Calculated properties

Hf₃RhIrCuAl₃ (P6̄, hexagonal) | DFT-r2SCAN (remark: metallic, and in good metals electrons carry most of the heat) | K/G: 2.08 | speed of sound (longitudinal): 4.99 km s⁻¹ | transverse speed of sound: 2.70 km s⁻¹ | mean sound speed: 3.01 km s⁻¹ | θ_D: 352 K | minimum lattice thermal conductivity: 0.89 W/m-K
Na3Mn(CO3)(PO4) (P21/m) | r2SCAN+U | K/G: 3.17 | speed of sound (longitudinal): 5.59 km s⁻¹ | transverse speed of sound: 2.63 km s⁻¹ | mean sound speed: 2.96 km s⁻¹ | θ_D: 387 K | minimum lattice thermal conductivity: 1.2 W/m-K
La₄N₂Se₂S (C2/m, monoclinic) | DFT-r2SCAN | K/G: 2.20 | speed of sound (longitudinal): 3.99 km s⁻¹ | transverse speed of sound: 2.12 km s⁻¹ | mean sound speed: 2.37 km s⁻¹ | θ_D: 243 K | minimum lattice thermal conductivity: 0.54 W/m-K
TaNb₂Sb (Ama2, orthorhombic) | DFT-r2SCAN (remark: metallic, and in good metals electrons carry most of the heat) | K/G: 2.08 | speed of sound (longitudinal): 5.27 km s⁻¹ | transverse speed of sound: 2.86 km s⁻¹ | mean sound speed: 3.19 km s⁻¹ | θ_D: 360 K | minimum lattice thermal conductivity: 0.88 W/m-K
Sc4Rh2CuGa (R-3m) | DFT-r2SCAN (remark: metallic, and in good metals electrons carry most of the heat) | K/G: 2.78 | speed of sound (longitudinal): 5.29 km s⁻¹ | transverse speed of sound: 2.61 km s⁻¹ | mean sound speed: 2.93 km s⁻¹ | θ_D: 338 K | minimum lattice thermal conductivity: 0.88 W/m-K
Mg₂Rh₂Ge (Immm, orthorhombic) | DFT-r2SCAN (remark: metallic, and in good metals electrons carry most of the heat) | K/G: 2.49 | speed of sound (longitudinal): 5.05 km s⁻¹ | transverse speed of sound: 2.58 km s⁻¹ | mean sound speed: 2.90 km s⁻¹ | θ_D: 336 K | minimum lattice thermal conductivity: 0.87 W/m-K
K₂Ti(OH)₆ (R3̄, rhombohedral) | r2SCAN+rVV10 | K/G: 2.79 | speed of sound (longitudinal): 4.28 km s⁻¹ | transverse speed of sound: 2.11 km s⁻¹ | mean sound speed: 2.37 km s⁻¹ | θ_D: 316 K | minimum lattice thermal conductivity: 0.95 W/m-K
Zr₂CP (P6₃/mmc, hexagonal) | DFT-r2SCAN (remark: metallic, and in good metals electrons carry most of the heat) | K/G: 1.46 | speed of sound (longitudinal): 7.63 km s⁻¹ | transverse speed of sound: 4.57 km s⁻¹ | mean sound speed: 5.06 km s⁻¹ | θ_D: 599 K | minimum lattice thermal conductivity: 1.5 W/m-K